Simulation summary

## Cu2ZrSSeTe (space group C2/m, no. 12)
PET-OMAD-S+D3(BJ) (machine-learned potential) results
arithmetic mean of the Voigt and Reuss shear moduli: 22.20 GPa
modulus of elasticity (Hill average): 58.17 GPa
Poisson's ratio (Voigt–Reuss–Hill average): 0.310
longitudinal wave speed cL in a polycrystal: 3.622 km/s
vt (polycrystal): 1.901 km/s
Debye temperature from elastic wave velocities: 231.0 K

## WSi4C5 (space group R3m, no. 160), P dopant on a Si site (PSi) (site 4 of 4), 1 of 16 replaced
HSE06 results
remark: doubtful: the cells may differ in a second way, such as a distortion that only some of them made, so their differences needn't come from the stated change
near-Fermi-level density of states (DOS, window half-width ≈ 0.4 eV): 0.162 states/eV per atom

## BaIr4In6, thin (001)-oriented layer, approximately 10 Å thick, indexed in the ordered unit cell, with Mg on the outermost In sites
HSE06 results
calculated Eg: 0.00 eV

## Cd4Zn4Se7Te (space group Pm, no. 6), neutral Te-on-Cd antisite (TeCd) (site 2 of 4), 32-atom cell, chemical potentials of the pure elements
HSE06 results
formation energy E_f: 3.19 eV